First-principles data

We ran LAK on Cu2HgSnSeS3 [Cm] (remark: doubtful: it includes the strain energy of another functional's geometry) and found that its enthalpy of mixing ΔH_mix from the I4̄2m end members Cu₂HgSnSe₄ and Cu₂HgSnS₄ is 3.222 meV atom⁻¹. We ran B3PW91 on orthorhombic Cu₂HgSnSe₂S₂ [Fmm2, No. 42] (remark: doubtful: it includes the strain energy of another functional's geometry) and found that its enthalpy of mixing ΔH_mix from the I4̄2m end members Cu₂HgSnSe₄ and Cu₂HgSnS₄ is 6.389 meV atom⁻¹.